DFT results

r2SCAN run on CaGaNO (Pca21, no. 29) finished: formation energy from the elements = -1.78 eV atom⁻¹